Simulation summary

crystal & symmetry & system & method & remark & result \\
\hline
TiB$_{2}$ & P6/mmm & indium-for-boron substitution & r²SCAN & - & Bader charge on In -0.49 e; In site moment, m(In) 0 μ_B; relaxation volume 19.5 Å^3; minimum In-B distance 2.03 Å; minimum In-Ti distance 2.52 Å \\
Ti$_{2}$CN & I4$_{1}$/amd & indium-for-titanium substitution, ordered alloy & r²SCAN & - & Bader charge on In 1.57 e; In site moment, m(In) 0 μ_B; relaxation volume 6.8 Å^3; minimum In-C distance 2.22 Å; minimum In-N distance 2.25 Å \\
WC & P$\bar{6}$m2 & vacancy-assisted indium migration, substituting for C, as a complex with a vacant C site & r²SCAN & - & Q$_{B}$(In, TS) from Bader charge analysis 0.10 e; μ(In) at the transition state 0 μ_B; transition-state relaxation volume 18.6 Å^3; closest In-C contact in the saddle-point configuration 2.09 Å; closest In-W contact in the saddle-point configuration 2.36 Å \\
TiN & Fm-3m & In migration by the interstitial mechanism & r²SCAN & - & Q$_{B}$(In, TS) from Bader charge analysis 1.14 e; μ(In) at the transition state 0 μ_B; transition-state relaxation volume 30.5 Å^3; closest In-N contact in the saddle-point configuration 1.94 Å; closest In-Ti contact in the saddle-point configuration 2.28 Å \\
TaC & Fm$\bar{3}$m & indium-for-tantalum substitution & r²SCAN & - & Bader charge on In 1.52 e; In site moment, m(In) 0 μ_B; relaxation volume 4.3 Å^3; minimum In-C distance 2.30 Å \\
Mo & Im$\bar{3}$m & cleavage along a (100) plane doped with In at Mo sites, 2.52 In atoms/nm² (1 per 4 primitive surface cells), charge-neutral supercell, cleaved between atomic layers 1.58 Å apart, In on the relaxed cleavage surface & r²SCAN & r2SCAN probably overstates the clean faces' magnetism & Bader charge on In -0.12 e; minimum In-Mo distance 2.959 Å; vertical position of In with respect to the outermost host atom (positive outward) 0.55 Å \\
cubic InP & F$\bar{4}$3m & vacancy–beryllium complex (V$_\text{P}$–Be$_\text{In}$), charge 0, atom: In with 3 P at 2.60 to 2.66 Å and 1 In at 3.17 Å, 2.1 Å from the defect & r²SCAN & the vacancy's electrons may be shared out unevenly & ground-state Bader charge of In 0.57 e; shift in the QTAIM atomic charge of In from its value in the defect-free crystal -0.25 e \\